With HSE06, we obtain for Ir$_{7}$CoRu$_{4}$ [C2, no. 5] (-3.6% axial strain along [010] at fixed cross-section) a DOS near E$_{F}$ (about ±0.4 eV) of 0.671 states/eV per atom, a strain energy of 45.85 meV per atom and a stress along the uniaxial loading direction (positive for tension) of -32.12 GPa.

Calculations on tellurobismuthite (Bi$_{2}$Te$_{3}$) ([0001] axis strained uniaxially by +1.6%) with LDA (remark: doubtful: the gap is so narrow that the bands may be inverted) yield an effective mass of electrons of 0.08 m0. Measurements on unstrained Bi2Te3 (tetradymite, R-3m) find an electron mass of 0.58 m_e (density-of-states).